Within r²SCAN, a (010) slab of orthorhombic AgSbSe (Pnma, orthorhombic) (6.4 Å film) is found to have an ionization potential of 5.1 eV.
Pb substituting for Sn (next to 4 S and 2 Se) in a sheet of HfSn2S3Se3 (16.7% Pb) was studied in HSE06, where its ionization potential equals 6.6 eV.